DFT results

Formula & Symmetry & Case & Functional & Result & observed \\
\hline
tetragonal BiO$_{2}$ (bismuth dioxide) & I4$_{1}$/amd & - & BEEF-vdW & density of states within about 0.2 eV of the Fermi energy 0.268 states/eV per atom; G$_{H}$ 16.93 GPa; aggregate Young's modulus Y (VRH) 47.98 GPa; relative energy E$_{rel}$ (reference: C2/c structure) 49.86 meV per atom; ν$_{H}$ 0.417 & - \\
monoclinic lithium chromium iron oxide Li$_{4}$CrFe$_{3}$O$_{8}$ & P2/m & (001) biaxial strain, ε = -2.4% & DFT (PBEsol) & density of states within about 0.4 eV of the Fermi energy 0.517 states/eV per atom; degree of spin polarisation around E$_{F}$ -48.02 %; largest local spin magnetic moment μ$_{spin}$ 2.532 μ_B & - \\
monoclinic calcium iron lead carbide Ca$_{2}$Fe$_{2}$Pb$_{2}$C & C2/m & - & PET-OMat-S (machine-learned potential) & G$_{H}$ 22.62 GPa; aggregate Young's modulus Y (VRH) 58.83 GPa; ν$_{H}$ 0.301; longitudinal sound speed in the polycrystalline material 3.366 km/s; transverse elastic wave velocity in the polycrystal 1.797 km/s; elastic-constant Debye temperature T$_{D}$ 216.8 K & - \\
2H delafossite YCuO$_{2}$ & - & +2.4% (10-10) biaxial strain, out-of-plane dimension fixed & DFT (PBEsol) & theoretical E$_{g}$ 2.54 eV & unstrained YCuO2 (phase not stated): optical gap = 3.5 eV \\
trigonal Pt$_{3}$S$_{2}$Se$_{2}$Te$_{2}$ & P3m1 & - & rev-vdW-DF2 & average volume per atom 21.0 Å3/atom & - \\
rhombohedral SiPH$_{6}$F & R3m & - & DFT-LDA & theoretical smallest direct gap 4.843 eV & - \\
monoclinic intermetallic Ni$_{3}$Sn$_{4}$ & C2/m & under +3% shear between [001] and [010] & DFT (PBEsol) & theoretical E$_{g}$ 0.00 eV & unstrained Ni3Sn4 (C2/m): band gap = 0 eV (metallic, no gap) \\
Nb2FeIr2CoAl2 & P-4m2 & - & DFT (PBEsol) & density of states within about 0.2 eV of the Fermi energy 0.518 states/eV per atom; degree of spin polarisation around E$_{F}$ 74.70 %; largest local spin magnetic moment μ$_{spin}$ 1.317 μ_B & - \\
orthorhombic intermetallic MgLuCu$_{2}$ & Amm2 & - & DFT (r2SCAN) & ΔE$_{f}$ -0.16 eV/atom & - \\
orthorhombic ordered W$_{0.75}$Mo$_{0.25}$O$_{3}$ & Pmm2 & - & CHGNet 0.3.0 (machine-learned potential) & average volume per atom 14.5 Å3/atom & - \\
SrY3Mg4 & P4/mmm & - & DFT (PBEsol) & density of states within about 0.2 eV of the Fermi energy 1.219 states/eV per atom; G$_{H}$ 18.59 GPa; aggregate Young's modulus Y (VRH) 47.58 GPa; c$_{11}$ 75.60 GPa; c$_{12}$ 1.44 GPa; c$_{13}$ 30.58 GPa & - \\
Ga4NAs3 & Cm & +2.25% shear strain between [010] and [100] & DFT-LDA & density of states within about 0.2 eV of the Fermi energy 0.052 states/eV per atom & - \\
tetragonal intermetallic Sc$_{2}$AuAl & P4/mmm & - & RPA@r2SCAN & ΔE$_{f}$ -0.62 eV/atom & - \\
dolomite-type Cd$_{0.5}$Mg$_{0.5}$CO$_{3}$ & - & - & DFT (r2SCAN) & conduction-band effective mass 0.89 m_e & - \\
trigonal indium titanium fluoride In$_{2}$TiF$_{6}$ & P-3m1 & - & hybrid DFT (HSE06) & unit cell dimension a 5.998 Å; c 4.880 Å; ρ$_{calc}$ 4.276 g cm⁻³; ⟨d$_{NN}$⟩ 2.084 Å; shortest F nearest-neighbour distance 1.876 Å; distance from fluorine to the furthest atom in its first coordination sphere 1.876 Å & - \\
monoclinic aluminum zirconium tantalum nitride Al$_{2}$ZrTaN$_{4}$ & P2/m & - & DFT (r2SCAN) & mean Al-site bond distance (CN = 6) 2.040 Å & - \\